When a bilayer of GaSe-type Ga2SeTe (Se-Ga-Ga-Te from the bottom) on SnSe2 in AbC BaaB stacking (stacking written from the bottom layer up, anion sites capitalized, lattice mismatch fully accommodated by strain) is calculated with rev-vdW-DF2 (remark: not checked against measurements; rough, as the gap is nearly or fully closed; sensitive to the choice of valence shells), the energy relative to AbC AccA stacking is -0.36 meV per unit cell and the interlayer spacing between the facing atomic planes is 3.042 Å.
We ran LAK ΔSCF on r2SCAN geometries on an O atom (bonded to 1 W at 1.96 Å and 2 Hf at 2.04 to 2.36 Å; 2.4 Å from the defect's centre; 2.2 Å into the monoclinic HfO2(010) from the electrode's outer plane) at interstitial O (1.3 Å outside the electrode's outer plane) in a stack of monoclinic HfO2(010) between W(110) electrodes with 5.6 more O per nm² (remark: atoms' shifts narrowly missed their lab check; one small model of the interface; the oxide's binding energies are probably too high) and found that its core-level O 1s binding energy (from the Fermi level, calibrated to one measured line) is 529.93 eV.
When Ag on C's site in C (Fd-3m) (neutral, 3 unpaired electrons) is calculated with PBEsol (partly with r2SCAN force constants) + T-matrix (remark: not checked against measurements; leaves out scattering by the defect's spin or reorientation; from a small supercell, whose images affect the defect strongly), the lowest resonant phonon-scattering frequency (sharp or broad, from the scattering phase shifts) is 5.4 THz.
We ran r2SCAN on r2SCAN+rVV10 geometries on reacted AlMe2(OiPr) (split into C4H10AlO (on Ga and N) and CH3 (on Ga)) on bare GaN(10-10) (coverage 1.01 per nm²) (remark: other products may be lower) and found that its shift of the vacuum level by the adsorbate (relative to the adsorbate-free surface) is -0.57 eV.
When the gas-phase abstraction Cu(P(CH3)3)(acac) + NH2 → Cu(P(CH2)(CH3)2)(acac) + NH3 (acac: acetylacetonate) is calculated with ωB97M-V//ωB97X-D3(BJ), the Eckart tunneling factor at the highest transition state (100 °C) is 1, the Eckart tunneling factor at the highest transition state (200 °C) is 1, the Eckart tunneling factor at the highest transition state (300 °C) is 1 and the Eckart tunneling factor at the highest transition state (400 °C) is 1.
When diamond (Fd-3m) with Al_C defects at a concentration of 1.4×10²¹ cm⁻³ (site fraction 0.781%) (periodic charge-neutral doping, pristine r2SCAN lattice constants, SOC not included) is calculated with LAK on r2SCAN geometries (remark: not checked against measurements; its carriers are neither clearly free nor bound; the valence band edge is ill-defined), the theoretical mean energy of the majority-spin impurity band in the gap (above the valence band edge) is 0.13 eV, the theoretical bottom of the majority-spin impurity band in the gap (above the valence band edge) is -0.04 eV, the theoretical top of the majority-spin impurity band in the gap (above the valence band edge) is 0.40 eV, the filling of the majority-spin impurity band in the gap is 96 %, the share on Al of the majority-spin impurity band in the gap is 12 % and the share on Al's neighbors of the majority-spin impurity band in the gap is 29 %.
When gaseous BH(AsH3) (name: (arsine)hydridoboron) is calculated with binary-encounter-Bethe (BEB) theory on Hartree-Fock orbitals with an ωB97M-V threshold (remark: this method missed its lab check; a ground state's spin is unsure; a species has a lower, rearranged form), the peak total electron-impact ionization cross section is 7.99 Å².
When Y on Zr's site next to Y on Zr's site in HfZrO4 (Pc) (an ordered alloy, in its lowest form at each charge) is calculated with DD-r2SCAN (remark: not checked against measurements), the lowest principal value of the elastic dipole (positive if it expands the crystal) (charge 0) is 11.6 eV, the middle principal value of the elastic dipole (positive if it expands the crystal) (charge 0) is 27.9 eV and the highest principal value of the elastic dipole (positive if it expands the crystal) (charge 0) is 32.6 eV.
When interstitially incorporated In in amorphous MoN (initially placed in the largest voids and relaxed, averaged over sites) is calculated with RPBE on r2SCAN geometries (remark: the same calculation in r2SCAN missed its lab check; a learned potential made the glass; some hops end in hardly any well; other atoms move most in some hops; single hops understate the barrier to diffusion), the barrier of the easiest single hop is 1.67 eV and the solution energy at the easiest hop's saddle (against bulk In) is 3.35 eV.
When the reaction Si-H* + Pt(acac)2 → Si-Pt(acac)* + Hacac (ligand exchange on a hydrogen-ended surface) on dimerized silicon (100)-(2×1) with one Si–H bond per dimer atom (periodic cell with a 1.18 nm² cross section) is calculated with HSE06-D3(BJ)//r2SCAN+rVV10 with a ωB97M-V cluster correction (remark: not checked against measurements), the reaction energy (from the separated reactants to the separated products) is -0.75 eV.
We ran ωB97M-V//r2SCAN+rVV10 on the ligand transfer Cl* + Hacnac → acnac* + HCl (acnac = 4-iminopent-2-en-2-olate), which hands acnac to a top Mg atom (originally bonded to 5 Cl) on MgCl2(10-14) (lateral cell area of 1.56 nm²) (remark: not checked against measurements) and found that its adsorption energy before reaction (negative if bound) is -1.62 eV, its reaction energy (from the separated reactants to the adsorbed products, before desorption) is 0.05 eV and its reaction energy (from the separated reactants to the separated products, in the surface's lowest form found) is -0.02 eV.
When an In atom (neighbours O at 2.12, 2.17, 2.18, 2.26 and 2.31 Å; H at 1.94 Å; nearest metal Zn at 3.22 Å; 1.94 Å from the defect) at interstitial H (charge -1; as H on metal; nearest metals In at 1.9 Å, In at 2.0 Å, In at 2.9 Å, In at 3.1 Å and In at 3.3 Å) in amorphous InZnO_x (In/Zn = 5/1) is calculated with r2SCAN meta-GGA (remark: such values missed their lab check, which had only other elements; a learned potential made the glass; usually not the lowest form at this charge; includes a lasting rearrangement of the glass), the quadrupole coupling C_Q of ¹¹⁵In is 178 MHz and the field-gradient asymmetry η is 0.56.
We ran DD-PBE0 on HSE06 geometries on a F(O)-Mg(Al) pair in corundum (Al2O3) (charge -1, spin 1/2, about C1 symmetry, nucleus: O with 4 Al at 1.85 to 2.02 Å, 2.02 Å from the atom with the most spin) (remark: this charge is never the stable one) and found that its isotropic ¹⁷O hyperfine coupling a is -88.7 MHz, its axial ¹⁷O hyperfine coupling b (A∥ = a + 2b) is -5.67 MHz, its quadrupole coupling eQVzz/h of ¹⁷O is 2.40 MHz and its net spin on the atom (in its Voronoi cell) is 0.048 electrons.
When a Ba(Bi) center in α-Bi2Se3 is calculated with HSE06 hybrid DFT (remark: a charge may not be stable; a further charge may be stable; this method missed its lab check), the highest stable charge is 1 e and the lowest stable charge is -1 e.
When a surface O atom (bonded to H and 2 La, and to Zr of the adsorbate; level with the adsorbate-free surface's top heavy atom) beside the adsorbed product of the step O-H* + O-Zr(NMe2)3* → (O)2Zr(NMe2)2* + HNMe2 (earlier: Zr(NMe2)4 binds at O-H and loses NMe2 as HNMe2) on hydroxyl-terminated hexagonal La2O3(0001) with a surface OH density of 10.0 nm⁻² (surface coverage 0.83 nm⁻²) is calculated with PBEsol ΔSCF on r2SCAN+rVV10 geometries (remark: its lab check passed, but had no case like this; one of several forms of this termination; the surface is metastable, as it has a lower form; the product may have lower forms; a little less sure, as it converged slowly), the core-level O 1s binding energy (from the vacuum level of the adsorbate-free surface, calibrated to one measured line) is 534.77 eV.
We ran ωB97M-V/SMD//B3LYP-D4 on the process HCl + Zn(OH)(TeH)(H2O)2 → ZnCl(OH)(H2O)2 + TeH2 in the aqueous phase (in pure water, 1 M undissociated molecules, continuum solvation only) (remark: checked against only a few measurements) and found that its Gibbs energy of reaction at 25 °C is -36.0 kJ/mol and its electronic energy of reaction is -31.6 kJ/mol.